Q: What does harmonic transition-state theory on rev-vdW-DF2 give for the reaction Ru(cymene)(tmm)* → Ru(CH2C(CH)CH2)(cymene)* + H* on Ru(0001) (cymene: p-cymene, tmm: trimethylenemethane) (remark: this method missed its lab check on barriers; the path may rise further; only an estimate, as no saddle converged)?
A: The log10 of the forward rate constant in s⁻¹ (200 °C) is 6.9, the log10 of the forward rate constant in s⁻¹ (300 °C) is 7.8, the log10 of the forward rate constant in s⁻¹ (400 °C) is 8.5, the log10 of the backward rate constant in s⁻¹ (300 °C, per site at unit coverages) is -18.1 and the log10 of the reaction probability per collision from the gas (300 °C) is 0.0.

Task: estimate the r2SCAN (VASP) result for Tl on Al's site at the intrinsic stacking fault on (111) in AlP (aluminium phosphide) [F-43m] (defect charge 0, its bulk site taken as zero) (remark: not checked against measurements).
Answer: site energy (0.4 Å from the fault's middle towards the cation face, in hexagonal stacking) -0.012 eV, site energy (2.8 Å from the fault's middle towards the anion face, in hexagonal stacking) -0.022 eV, site energy (3.6 Å from the fault's middle towards the cation face, in cubic stacking) 0.013 eV, site energy (5.9 Å from the fault's middle towards the anion face, in cubic stacking) 0.003 eV and site energy (9.9 Å from the fault's middle towards the cation face, in cubic stacking) 0.000 eV

Task: estimate the RPBE//rev-vdW-DF2 result for the reaction Ir(MeCp)(chd)(g) + 3/4 HCHO(g) → Ir(s) + cyclo[C(CH2)CHCHCHCH](g) + C6H6(g) + 3/4 CH4(g) + 3/4 H2O(g) (chd: 1,3-cyclohexadiene) (remark: this method missed its lab check, putting depositions too far uphill).
Answer: electronic reaction energy -1.36 eV, reaction free energy with each gas at 1 bar (200 °C) -2.73 eV, reaction free energy with each gas at 1 bar (300 °C) -2.99 eV and reaction free energy with each gas at 1 bar (400 °C) -3.26 eV

Task: estimate the GGA-PBEsol result for Al on Pt's site paired with one Pt vacancy in PtAl [P213] (remark: not checked against measurements).
Answer: binding energy (positive if they attract) (Pt vacancy and Al on Pt's site) 0.11 eV

Task: estimate the ωB97M-V//ωB97X-D3(BJ) result for the gas-phase fragmentation reaction [NiCl₂(PH₃)]⁺ → [PH₃]⁺ + NiCl₂ (remark: not checked against measurements).
Answer: dissociation energy at 0 K 1.34 eV

Task: estimate the PBEsol on r2SCAN geometries result for slip by [010] on (101) in PdSi [Pnma] (between atomic planes 1.55 Å apart, axes b < a < c) (remark: not checked against measurements).
Answer: unstable stacking fault energy (relaxed only along the normal) 1133 mJ/m²

Q: What does r²SCAN give for interstitial Ar in ferroelectric orthorhombic zirconium oxide (remark: the guest may have taken a host atom's site)?
A: The distance from the Ar atom to its nearest neighbour, Zr (charge +3) is 2.47 Å and the distance from the Ar atom to its nearest neighbour, Zr (charge +2) is 2.47 Å.

Q: What does r2SCAN+rVV10 give for a free-standing (100) slab of monoclinic (P21/c) Hf₀.₅Zr₀.₅O₂ with 6 cation layers (Hf/Zr/Hf/Zr plane sequence, bare faces) (remark: not checked against measurements)?
A: The surface stress along the cell's 5.21 Å edge (positive if tensile) is 0.75 N/m, the surface stress perpendicular to the cell's 5.21 Å edge (positive if tensile) is -0.53 N/m and the magnitude of the shear surface stress along the cell's 5.21 Å edge is 0.00 N/m.

Q: What does r2SCAN-D4//ωB97X-D3(BJ) give for gaseous Co(MeCp)(CO) (name: carbonyl(methylcyclopentadienyl)cobalt) (remark: a ground state's spin is unsure)?
A: The adiabatic ionization energy is 7.37 eV.

Task: estimate the transition-state theory on rev-vdW-DF2//r2SCAN+rVV10 (no better than guessing on published processes) result for the initial uptake of SiH2I2 with no inhibitor on Si(100)-(2×1), with one H on each dimer atom versus amorphous SiO2 with 4.1 OH per nm² (precursor at 10 Pa) (remark: this method missed its lab check on sticking probabilities; first steps on ideal surfaces, not a film's selectivity; one patch of a glass that a learned potential made; the limits are for a further step that takes 1 s or no time; the slab has a lower form; this approach missed its lab check on selectivity; uptake on H-terminated Si is rough).
Answer: lower limit of log10 of the uptake rate on H-terminated Si over that on SiO2 (250 °C) -7.2, lower limit of log10 of the uptake rate on H-terminated Si over that on SiO2 (400 °C) -5.3, lower limit of log10 of the uptake rate on H-terminated Si over that on SiO2 (550 °C) -4.2, upper limit of log10 of the uptake rate on H-terminated Si over that on SiO2 (250 °C) -5.4, upper limit of log10 of the uptake rate on H-terminated Si over that on SiO2 (400 °C) -3.9 and upper limit of log10 of the uptake rate on H-terminated Si over that on SiO2 (550 °C) -3.0

Q: What does rev-vdW-DF2 on r2SCAN+rVV10 geometries give for the reaction Si-O + NH3 → Si-NH2 + H-O of one molecule with one Si-O bond in a-SiO_x with x = 1.75 (simulation cell: Si₄₀O₇₀) (bond with min. ETS among those tested) (remark: barely checked against measurements; the glass is a bond-switching model; probably about 0.2 eV too low, to judge by coupled cluster on molecules)?
A: The activation barrier (from the molecule's lowest state beside the bond) is 1.02 eV.

Q: What does HSE06 (relaxed in HSE06) give for interstitial O in amorphous In-Ga-Zn oxide (In:Ga:Zn = 5:1:6) (at a site where it rests at charge 0 as a peroxide ion, with O bonded to In at 2.20 Å, In at 2.28 Å, In at 2.55 Å, and O bonded to In at 2.23 Å, In at 2.28 Å, Zn at 2.40 Å, Fermi level at the conduction band minimum, against ½O2) (remark: a learned potential made the glass; not checked against measurements, and a related check on crystals missed; one site in one model; includes a lasting rearrangement of the glass)?
A: The formation energy (charge -2) is -0.68 eV.